First-principles data

PBEsol on r2SCAN geometries predicts that beryllium diffusing by the vacancy mechanism in cubic nickel monoaluminide (Pm-3m) (on the Al sublattice, in a pair with one Al vacancy) (remark: the same calculation in r2SCAN missed its lab check; an upper bound) has a diffusion activation energy at constant vacancy concentration of 2.02 eV.

RPBE on r2SCAN+rVV10 geometries predicts that a short-circuited capacitor of tetragonal P4mm PbZr0.5Ti0.5O3(001) with TiN(001) electrodes (16 cation planes thick, ending in (Zr,Ti)O2 below and PbO above, ordered alloy, rock-salt TiN strained to fit the film, abrupt single-domain model, at the top electrode) (remark: the same calculation in r2SCAN+rVV10 missed its lab check; the electrode is strained by up to 5.5%; sensitive to spin; a band edge may be pinned at the Fermi level; carriers spilled into the film in r2SCAN+rVV10, so barriers and fields reflect a pinned band edge, not the interface; electrons in the film probably pin an interface's barrier; includes any change in the interface's bonding) has an electron barrier with polarization pointing away from the electrode minus that with it pointing toward the electrode of -0.20 eV.

HSE06 ΔSCF on r2SCAN geometries predicts that Be on Si's site next to S on C's site in 4H-SiC (P63mc) (4H polytype, charge 0, on the C site with 4 Si at 1.89 Å and the Si site with 4 C at 1.89 to 1.90 Å, atom: S with 1 Be at 2.12 Å and 3 Si at 2.16 to 2.17 Å, part of the defect) (remark: such values missed their lab check, which had only other elements) has a ΔEB(S 2p) relative to S_C (q = +2) of -1.34 eV.

r2SCAN+rVV10//rev-vdW-DF2 predicts that an adlayer of dmap on Al/Cu-terminated η2-CuAl(001) (axes b < c < a) (1.23 nm² cell, dmap: 1-dimethylamino-2-propoxide) (remark: not checked against measurements) has an adlayer energy of formation normalised per adsorbate, 0.8 adsorbates per nm², reference gases CH4, H2O, NH3 and H2 of 2.66 eV, an adlayer energy of formation normalised per adsorbate, 1.6 adsorbates per nm², reference gases CH4, H2O, NH3 and H2 of 2.65 eV, an adlayer energy of formation normalised per adsorbate, 2.4 adsorbates per nm², reference gases CH4, H2O, NH3 and H2 of 2.74 eV and an adlayer energy of formation normalised per adsorbate, 3.2 adsorbates per nm², reference gases CH4, H2O, NH3 and H2 of 3.19 eV.

rev-vdW-DF2 on r2SCAN+rVV10 geometries predicts that one Mn atom on free-standing monolayer 1T-SnS2 with one S vacancy in the upper face (remark: the same calculation in r2SCAN+rVV10 missed its lab check; a lower state that displaces an atom of the sheet isn't counted) has an energy of the lowest-energy site referenced to the adatom on the pristine sheet of -1.19 eV.

r2SCAN+rVV10 + harmonic transition-state theory on rescaled r2SCAN geometries and vibrations gives diffusion of interstitial chlorine in cubic niobium (Im-3m) (at 1 bar Cl2, assuming a dilute solution and no compound formation) (remark: not checked against measurements) a log10 P (permeability in atoms/m/s, T = 100 °C) of -4.6, a log10 P (permeability in atoms/m/s, T = 400 °C) of 5.2 and a log10 P (permeability in atoms/m/s, T = 800 °C) of 9.9.

r2SCAN ΔSCF on r2SCAN+rVV10 geometries predicts that a Cl atom (bonded to 2 Zn of the surface) of reacted BCl3 (split into BCl2 (on O) and Cl (on Zn)) on fluorinated ZnO(10-10) surface of wurtzite, 11.9 F per nm² (adsorbed at a surface density of 0.75 × 10¹⁴ per cm²) (remark: its lab check passed, but had no case like this; the surface is metastable, as it has a lower form; other products may be lower) has a Cl 2p3/2 binding energy (referenced to the vacuum level of the adsorbate-free surface, calibrated to one measured line) of 205.74 eV.

HSE06 ΔSCF on r2SCAN geometries gives F on O's site next to interstitial H in alpha-SnO (P4/nmm) (charge +2, atom: Sn with 3 O at 2.11 to 2.33 Å and 1 F at 2.48 Å, 2.5 Å from the defect) (remark: such values missed their lab check, which had only other elements) a Sn 3d binding energy shift with respect to the pristine bulk of 0.62 eV.